First-principles data

| Crystal | Space group | Method | K0 [GPa] |
|---|---|---|---|
| Ta-Ru-Ni-Cu compound TaRuNiCu | #47 | GGA-PBEsol | 246 |
| ordered Cd₀.₂₅Zn₀.₇₅Te₀.₂₅S₀.₇₅ | #38 | PET-MAD-S 1.6 (machine-learned potential) | 59 |
| NaCdAs | P-6m2 | DFT-LDA | 36 |
| HfTiZr2S2Se6 | P1 | PET-OMat-S+D3(BJ) (machine-learned potential) | 40 |
| V5Pt | Cmmm | r²SCAN | 219 |
| Al4PAs2Sb | I-42m | PET-OMat-S (machine-learned potential) | 65 |
| tungsten vanadium carbide W₂VC₃ | #8 | GGA-PBEsol | 369 |
| aluminium niobate | #65 | GGA-PBEsol | 222 |
| ordered ZnGe₀.₅Si₀.₅Sb₁.₅P₀.₅ | #1 | PET-OMAD-S (machine-learned potential) | 58 |
| silver barium arsenide AgBaAs | #187 | DFT-LDA | 59 |
| thortveitite-type scandium disilicate | - | GGA-PBEsol | 167 |
| ordered LuCuSTe₀.₅Se₀.₅ | #8 | GGA-PBEsol | 60 |
| gallium niobate | #12 | PET-OMAD-S (machine-learned potential) | 173 |
| Na₂CdGeS₄ | #82 | HSE | 34 |
| ordered Hf₁.₅Ti₀.₅Pd | #99 | MACE-MPA-0 (machine-learned potential) | 141 |
| beryllium cadmium selenide BeCd₃Se₄ | #121 | PET-MAD-S 1.6 (machine-learned potential) | 55 |
| Lu₄Cu₄O₄SSe₃ | #99 | GGA-PBEsol | 98 |
| barium platinum hydride Ba₂PtH₄ | #139 | PET-OMAD-S (machine-learned potential) | 36 |
| ordered Hf₂In₀.₅Al₀.₅ | #187 | HSE | 115 |
| Ca-Ir-Pt compound Ca₂IrPt₃ | #166 | PET-OMat-S (machine-learned potential) | 138 |
| ordered Mg₀.₅Cd₀.₅O | #166 | r²SCAN | 156 |
| ordered Si₀.₅Ge₀.₁₂₅Sn₀.₃₇₅ | #25 | HSE | 69 |
| Zr-Ta-Ni compound Zr₃TaNi₂ | #42 | EAM (force field) | 142 |
| In₂SnTe₂S₃ | #1 | GGA-PBEsol | 14 |